missing O atom near the interface of a Si₄O₅N₂ film on Si(001), at a depth of 2.8 Å in amorphous Si₄O₅N₂ from interface 1, 2-fold coordinated by Si; HSE06 (remark: one site in one model; one charge is only metastable; includes a wider rearrangement of the stack; not converged with the cell's size; this method missed its lab check); ε(+1/0) − E_VBM, a-Si₄O₅N₂: 1.56 eV; energy from the +1/0 transition level up to the amorphous Si₄O₅N₂ CBM: 4.44 eV